First-principles data

compound; system; method; electronic density of states near the Fermi level (within about 0.4 eV) [states/eV per atom]; near-E_F spin polarization [%]; max. atomic spin moment m_s [μ_B]
VZrTe4; nanosheet; GAM; 0.615; 58.64; 1.882